Simulation summary

Crystal & Space group & Functional & Bulk modulus B [GPa] \\
\hline
Mn₃Si₂Se₆ & P-31c, #163 & DFT-r2SCAN & 47 \\
Ni₇(PO₄)₆ & P-1, #2 & r2SCAN+U+rVV10 & 113 \\
ordered Mg₀.₂₅Zn₀.₇₅Te & I-42m, #121 & r2SCAN+rVV10 & 48 \\
Tb₃Cu₄Sn₄ & Immm, #71 & r2SCAN+rVV10 & 94 \\
cubic antiperovskite Ca₃AsN & - & DFT-r2SCAN & 66 \\
ordered GaSb₀.₂₅As₀.₇₅ & P-43m, #215 & r2SCAN+rVV10 & 69 \\
CaMg₂N₂ & P-3m1, #164 & DFT-r2SCAN & 111 \\
LiSrP₃O₉ & P-1, #2 & r2SCAN+rVV10 & 56 \\